Calculated properties

With transition-state theory on rev-vdW-DF2//r²SCAN+rVV10 (no better than guessing on published processes), we obtain for the initial uptake of isopropoxodimethylaluminium with no inhibitor on Ru(0001) (clean) vs. a-Al2O3 (7.2 OH nm⁻²) (10 Pa precursor partial pressure) (remark: this method missed its lab check on sticking probabilities; first steps on ideal surfaces, not a film's selectivity; one patch of a glass that a learned potential made; the slab has a lower form; this approach missed its lab check on selectivity; uptake on Al2O3 may be too high; uptake on Ru(0001) may be too high) a log10 of the uptake selectivity for Ru(0001) over Al2O3 (ratio of rates) at 150 °C of 0.0, a log10 of the uptake selectivity for Ru(0001) over Al2O3 (ratio of rates) at 250 °C of 0.0 and a log10 of the uptake selectivity for Ru(0001) over Al2O3 (ratio of rates) at 350 °C of 0.0.